Task: estimate the r2SCAN + SOC result for tetragonal Pt$_{4}$PdMnAs (P4/mmm, no. 123).
Answer: m$_{L}$(Mn) with spins along the c direction 0.023 μ_B, m$_{L}$(Pd) with spins along the c direction 0.002 μ_B, m$_{L}$(Pt) with spins along the c direction 0.002 μ_B, m$_{L}$(As) with spins along the c direction 0.000 μ_B, orbital contribution to the Mn magnetic moment with spins oriented along the a axis 0.028 μ_B and orbital contribution to the Pd magnetic moment with spins oriented along the a axis 0.005 μ_B

Q: What does r2SCAN + SOC give for monoclinic RuCd$_{2}$Ag$_{3}$O$_{6}$ (C2/m, no. 12)?
A: The Ru orbital moment for magnetization along [1 0 0.31] is -0.005 μ_B and the Ru orbital magnetic moment (spin quantization axis along b) is -0.006 μ_B.

Task: estimate the r2SCAN + SOC result for orthorhombic Ru$_{3}$Mn (Imm2, no. 44).
Answer: Mn orbital moment for magnetization along [1 0 −0.29] 0.033 μ_B and Mn orbital magnetic moment (spin quantization axis along b) 0.026 μ_B

Q: What does r2SCAN + SOC give for MnRh4ZnGa2 (P4/mmm)?
A: The Mn orbital magnetic moment (spin quantization axis along b) is 0.023 μ_B and the m$_{L}$(Mn) with spins along the c direction is 0.023 μ_B.

Task: estimate the r2SCAN + SOC result for tetragonal IrRu$_{4}$V$_{5}$ (P4/mmm, no. 123).
Answer: m$_{L}$(Ir) with spins along the c direction 0.025 μ_B and orbital contribution to the Ir magnetic moment with spins oriented along the a axis 0.052 μ_B

Task: estimate the r2SCAN + SOC result for tetragonal Ga$_{2}$CuIr$_{2}$CoTi$_{2}$ (P$\bar{4}$m2, no. 115).
Answer: m$_{L}$(Co) with spins along the c direction 0.036 μ_B and orbital contribution to the Co magnetic moment with spins oriented along the a axis 0.036 μ_B

Q: What does r2SCAN + SOC give for orthorhombic Co$_{2}$MgLa$_{2}$ (Immm, no. 71)?
A: The Co orbital moment for magnetization along [1 −0.14 0] is 0.076 μ_B.

Q: What does r2SCAN + SOC give for rhombohedral IrNi$_{2}$Sr (R$\bar{3}$m, no. 166)?
A: The m$_{L}$(Ni) with spins along the c direction is 0.013 μ_B, the m$_{L}$(Ir) with spins along the c direction is 0.032 μ_B and the orbital contribution to the Ir magnetic moment with spins oriented along the a axis is 0.187 μ_B.

Task: estimate the r2SCAN + SOC result for orthorhombic Fe$_{5}$NbTa$_{6}$ (Immm, no. 71).
Answer: orbital contribution to the Nb magnetic moment with spins oriented along the a axis 0.014 μ_B and m$_{L}$(Nb) with spins along the c direction 0.016 μ_B

Q: What does r2SCAN + SOC give for tetragonal Mn$_{3}$Nb$_{2}$Zr (P4/mmm, no. 123)?
A: The m$_{L}$(Zr) with spins along the c direction is -0.029 μ_B and the orbital contribution to the Zr magnetic moment with spins oriented along the a axis is -0.022 μ_B.

Task: estimate the r2SCAN + SOC result for V5W4Mn (P4/mmm).
Answer: m$_{L}$(Mn) with spins along the c direction 0.013 μ_B and Mn orbital magnetic moment (spin quantization axis along [110]) 0.018 μ_B

Task: estimate the r2SCAN + SOC result for hexagonal Fe$_{6}$HfGe$_{6}$ (P6/mmm, no. 191).
Answer: m$_{L}$(Fe) with spins along the c direction 0.062 μ_B and orbital contribution to the Fe magnetic moment with spins oriented along the a axis 0.067 μ_B